r2SCAN+rVV10 gives the (100) surface of Mo2RhNi (I4/mmm) (7.5 Å film) (remark: doubtful: it includes the strain energy of another functional's geometry) a specific surface energy of 3.1 J m⁻².
PET-OMat-S (machine-learned potential) predicts that the (0001) surface plane of lanthanum(III) selenide (R-3c) (9.8 Å film) has a specific surface energy of 0.2 J m⁻².
DFT (PBEsol) gives the (11-20) surface plane of ZrAuGa (P63mc) (4.4 Å film) a specific surface energy of 1.6 J m⁻².
HISS gives the (100) surface plane of CdSnWO6 (P42nm) (9.7 Å film) (remark: doubtful: it includes the strain energy of another functional's geometry) a specific surface energy of 0.9 J m⁻².
HSE06 hybrid DFT predicts that the (010) surface plane of PbCdSn2Te4 (C2/m) (4.4 Å film) (remark: doubtful: it includes the strain energy of another functional's geometry) has a specific surface energy of 0.1 J m⁻².
HSE06 hybrid DFT predicts that the (11-20) surface of SrPtAl2 (R-3m) (8.6 Å film) (remark: doubtful: it includes the strain energy of another functional's geometry) has a specific surface energy of 1.1 J m⁻².
PET-OMat-S (machine-learned potential) gives the (110) surface plane of SrCuGe (I41md) (12.1 Å film) a specific surface energy of 0.7 J m⁻².
DFT (PBEsol) gives the (10-10) surface plane of MgSc4PtCu2 (R-3m) (4.0 Å film) a specific surface energy of 1.4 J m⁻².
PET-OMAD-S+D3(BJ) (machine-learned potential) predicts that the (001) surface plane of BaScTe3 (C2/m) (8.1 Å film) has a specific surface energy of 0.7 J m⁻².
MACE-MPA-0 (machine-learned potential) gives the (10-10) surface of Pd6Cu2Ge (P-62m) (12.5 Å film) a specific surface energy of 1.3 J m⁻².
DFT (PBEsol) predicts that the (11-20) surface plane of PdNiF6 (R-3) (9.8 Å film) has a specific surface energy of 0.8 J m⁻².
DFT-LDA gives the (100) surface plane of ScAlGe (C2/m) (4.1 Å film) (remark: doubtful: it includes the strain energy of another functional's geometry) a specific surface energy of 1.3 J m⁻².
TM predicts that the (100) surface plane of TiV5 (Cmmm) (8.6 Å film) (remark: doubtful: it includes the strain energy of another functional's geometry) has a specific surface energy of 2.7 J m⁻².
HSE06 hybrid DFT gives the (010) surface plane of Ba2CaF6 (Immm) (5.9 Å film) a specific surface energy of 0.6 J m⁻².
SevenNet-l3i5 (machine-learned potential) predicts that the (100) surface plane of Co8Al (I4/mmm) (11.1 Å film) has a specific surface energy of 2.5 J m⁻².
r2SCAN meta-GGA gives the (110) surface plane of Ba3MgAg2 (P4/mmm) (8.6 Å film) a specific surface energy of 0.4 J m⁻².
r2SCAN meta-GGA gives the (001) surface plane of Al12Si (Im-3) (7.6 Å film) a specific surface energy of 0.9 J m⁻².
DFT-LDA predicts that the (100) surface of Hg2Zn3S4Se (I-4m2) (3.9 Å film) (remark: doubtful: it includes the strain energy of another functional's geometry) has a specific surface energy of 0.5 J m⁻².
HSEsol gives the (110) surface plane of Ta2Pd3 (I4/mmm) (6.0 Å film) (remark: doubtful: it includes the strain energy of another functional's geometry) a specific surface energy of 2.4 J m⁻².
DFT (PBEsol) gives the (10-10) surface plane of InSnBr3 (R-3) (4.5 Å film) a specific surface energy of 0.1 J m⁻².
BEEF-vdW gives the (110) surface plane of Mg5Pd4Sn (P4/mmm) (6.6 Å film) (remark: doubtful: it includes the strain energy of another functional's geometry) a specific surface energy of 1.0 J m⁻².
mBEEF gives the (100) surface plane of Rh2Pt (I4/mmm) (5.4 Å film) (remark: doubtful: it includes the strain energy of another functional's geometry) a specific surface energy of 2.4 J m⁻².
r2SCAN meta-GGA gives the (100) surface plane of LaPdSn2 (Cmcm) (9.0 Å film) a specific surface energy of 1.0 J m⁻².
BEEF-vdW gives the (100) surface plane of Ti2NbAl5 (I4/mmm) (9.8 Å film) (remark: doubtful: it includes the strain energy of another functional's geometry) a specific surface energy of 1.8 J m⁻².
DFT (PBEsol) gives the (11-20) surface plane of AuCuSnBi (P3m1) (6.5 Å film) a specific surface energy of 0.7 J m⁻².
SevenNet-0 (machine-learned potential) gives the (10-10) surface plane of Fe2Mo (P63/mmc) (8.0 Å film) a specific surface energy of 2.3 J m⁻².
r2SCAN meta-GGA predicts that the (100) surface of K2CdCl4 (C2/m) (22.9 Å film) has a specific surface energy of 0.2 J m⁻².
DFT (PBEsol) predicts that the (001) surface plane of Y6AuAg5 (P2/m) (7.6 Å film) has a specific surface energy of 1.2 J m⁻².
r2SCAN+D3(BJ)-ATM predicts that the (101) surface plane of t-hafnium oxide (14.6 Å film) has a specific surface energy of 1.5 J m⁻².
r2SCAN meta-GGA predicts that the (0001) surface plane of MnAu3 (P63/mmc) (7.0 Å film) (remark: not the ground state) has a specific surface energy of 0.9 J m⁻².
DFT (PBEsol) gives the (110) surface plane of IrGe (Pnma) (6.0 Å film) a specific surface energy of 1.8 J m⁻².
vdW-DF-cx predicts that the (100) surface plane of Rb2MgCl2Br2 (I4/mmm) (7.5 Å film) (remark: doubtful: it includes the strain energy of another functional's geometry) has a specific surface energy of 0.4 J m⁻².